Ti2CoPt2CuAl2 (space group P-4m2)
functional: r²SCAN
Co quadrupolar coupling constant C<sub>Q</sub> (absolute value): 1.33 MHz
highest nuclear quadrupole resonance frequency of cobalt: 0.281 MHz

MgHgSe<sub>2</sub> (space group R3m)
functional: r2SCAN+rVV10
Hg quadrupolar coupling constant C<sub>Q</sub> (absolute value): 7.89 MHz
highest nuclear quadrupole resonance frequency of mercury: 3.95 MHz

La<sub>4</sub>Bi<sub>3</sub> (space group I-43d)
functional: r2SCAN+rVV10
Bi quadrupolar coupling constant C<sub>Q</sub> (absolute value): 160 MHz
highest nuclear quadrupole resonance frequency of bismuth: 26.7 MHz

Sr<sub>2</sub>Ir<sub>2</sub>In<sub>3</sub> (space group C2/m)
functional: r²SCAN
Ir quadrupolar coupling constant C<sub>Q</sub> (absolute value): 414 MHz
highest nuclear quadrupole resonance frequency of iridium: 232 MHz

CuAu (space group C2/m)
functional: r²SCAN
Au quadrupolar coupling constant C<sub>Q</sub> (absolute value): 81.4 MHz
highest nuclear quadrupole resonance frequency of gold: 42.6 MHz

TaRuRhIr (space group Pmmm)
functional: r²SCAN
Ir quadrupolar coupling constant C<sub>Q</sub> (absolute value): 52.4 MHz
highest nuclear quadrupole resonance frequency of iridium: 27.0 MHz

CoIr (space group C2/m)
functional: r²SCAN
Ir quadrupolar coupling constant C<sub>Q</sub> (absolute value): 129 MHz
highest nuclear quadrupole resonance frequency of iridium: 67.3 MHz

SrIrGe<sub>2</sub>Si (space group I4mm)
functional: r²SCAN
Ir quadrupolar coupling constant C<sub>Q</sub> (absolute value): 67.4 MHz
highest nuclear quadrupole resonance frequency of iridium: 33.7 MHz

SrIrPdGa2 (space group P4/nmm)
functional: r²SCAN
Ir quadrupolar coupling constant C<sub>Q</sub> (absolute value): 496 MHz
highest nuclear quadrupole resonance frequency of iridium: 248 MHz

RbHgMnBr<sub>5</sub> (space group C2/c)
functional: r2SCAN+U+rVV10
Hg quadrupolar coupling constant C<sub>Q</sub> (absolute value): 194 MHz
highest nuclear quadrupole resonance frequency of mercury: 99.1 MHz

La<sub>2</sub>MgAl<sub>2</sub> (space group P4/mbm)
functional: r²SCAN
Mg quadrupolar coupling constant C<sub>Q</sub> (absolute value): 7.17 MHz
highest nuclear quadrupole resonance frequency of magnesium: 2.15 MHz

La<sub>6</sub>RuIn<sub>2</sub> (space group P-62m)
functional: r²SCAN
In quadrupolar coupling constant C<sub>Q</sub> (absolute value): 278 MHz
highest nuclear quadrupole resonance frequency of indium: 46.4 MHz

Mo<sub>2</sub>CoIr (space group Pmm2)
functional: r²SCAN
Ir quadrupolar coupling constant C<sub>Q</sub> (absolute value): 96.7 MHz
highest nuclear quadrupole resonance frequency of iridium: 51.8 MHz

La2Ir4AuSb3 (space group P-4m2)
functional: r²SCAN
Au quadrupolar coupling constant C<sub>Q</sub> (absolute value): 31.0 MHz
highest nuclear quadrupole resonance frequency of gold: 15.5 MHz

C<sub>10</sub>H<sub>10</sub>AuClN<sub>2</sub>S<sub>2</sub> (space group C2/c)
functional: r2SCAN+rVV10
Au quadrupolar coupling constant C<sub>Q</sub> (absolute value): 834 MHz
highest nuclear quadrupole resonance frequency of gold: 428 MHz

Na<sub>4</sub>CoAuO<sub>5</sub> (space group Cmcm)
functional: r2SCAN+U
Au quadrupolar coupling constant C<sub>Q</sub> (absolute value): 272 MHz
highest nuclear quadrupole resonance frequency of gold: 142 MHz

LaAuZn<sub>2</sub>Ge (space group I4mm)
functional: r²SCAN
Au quadrupolar coupling constant C<sub>Q</sub> (absolute value): 106 MHz
highest nuclear quadrupole resonance frequency of gold: 52.8 MHz
electric field gradient V<sub>zz</sub> at Zn: 2.77 ×10²¹ V/m²

Cs<sub>2</sub>AuBr<sub>5</sub> (space group I4mm)
functional: r2SCAN+rVV10
Au quadrupolar coupling constant C<sub>Q</sub> (absolute value): 71.0 MHz
highest nuclear quadrupole resonance frequency of gold: 35.5 MHz

Sr<sub>2</sub>IrPd<sub>3</sub>Sn<sub>4</sub> (space group P-4m2)
functional: r²SCAN
Ir quadrupolar coupling constant C<sub>Q</sub> (absolute value): 74.0 MHz
highest nuclear quadrupole resonance frequency of iridium: 37.0 MHz

BaCa<sub>3</sub>Rh (space group P6<sub>3</sub>/mmc)
functional: r²SCAN
Ca quadrupolar coupling constant C<sub>Q</sub> (absolute value): 2.03 MHz
highest nuclear quadrupole resonance frequency of calcium: 0.414 MHz
electric field gradient V<sub>zz</sub> at Rh: -6.97 ×10²¹ V/m²
(V<sub>xx</sub> − V<sub>yy</sub>)/V<sub>zz</sub> at the Rh site: 0.00

Ta<sub>2</sub>AuC (space group P6<sub>3</sub>/mmc)
functional: r²SCAN
Au quadrupolar coupling constant C<sub>Q</sub> (absolute value): 563 MHz
highest nuclear quadrupole resonance frequency of gold: 281 MHz
electric field gradient V<sub>zz</sub> at C: 0.04 ×10²¹ V/m²

La2Au6Ga (space group P-3m1)
functional: r²SCAN
Au quadrupolar coupling constant C<sub>Q</sub> (absolute value): 120 MHz
highest nuclear quadrupole resonance frequency of gold: 63.5 MHz

NiAuBi<sub>4</sub> (space group C2/c)
functional: r2SCAN+rVV10
Au quadrupolar coupling constant C<sub>Q</sub> (absolute value): 149 MHz
highest nuclear quadrupole resonance frequency of gold: 76.3 MHz

CaPd<sub>4</sub>AuSn<sub>2</sub> (space group R-3m)
functional: r²SCAN
Au quadrupolar coupling constant C<sub>Q</sub> (absolute value): 53.7 MHz
highest nuclear quadrupole resonance frequency of gold: 26.8 MHz

NaSm<sub>2</sub>IrO<sub>6</sub> (space group P2<sub>1</sub>/c)
functional: r²SCAN
Ir quadrupolar coupling constant C<sub>Q</sub> (absolute value): 564 MHz
highest nuclear quadrupole resonance frequency of iridium: 284 MHz

WCoRuIr (space group Pmmm)
functional: r²SCAN
Ir quadrupolar coupling constant C<sub>Q</sub> (absolute value): 148 MHz
highest nuclear quadrupole resonance frequency of iridium: 83.6 MHz

Cu<sub>2</sub>IrO<sub>6</sub> (space group Pnnm)
functional: r²SCAN
Ir quadrupolar coupling constant C<sub>Q</sub> (absolute value): 281 MHz
highest nuclear quadrupole resonance frequency of iridium: 142 MHz

Lu<sub>3</sub>Ir<sub>2</sub>Hg (space group P4/mmm)
functional: r²SCAN
Hg quadrupolar coupling constant C<sub>Q</sub> (absolute value): 33.3 MHz
highest nuclear quadrupole resonance frequency of mercury: 16.6 MHz

Sr2IrAgC (space group P4/mmm)
functional: r²SCAN
Ir quadrupolar coupling constant C<sub>Q</sub> (absolute value): 1771 MHz
highest nuclear quadrupole resonance frequency of iridium: 886 MHz

NiRuRhIr (space group R3m)
functional: r²SCAN
Ir quadrupolar coupling constant C<sub>Q</sub> (absolute value): 80.5 MHz
highest nuclear quadrupole resonance frequency of iridium: 40.2 MHz

RbAuPuS<sub>3</sub> (space group Cmcm)
functional: r2SCAN+rVV10
Au quadrupolar coupling constant C<sub>Q</sub> (absolute value): 295 MHz
highest nuclear quadrupole resonance frequency of gold: 149 MHz

LiHgGaCl<sub>4</sub> (space group C2/m)
functional: r2SCAN+rVV10
Hg quadrupolar coupling constant C<sub>Q</sub> (absolute value): 16.8 MHz
highest nuclear quadrupole resonance frequency of mercury: 8.54 MHz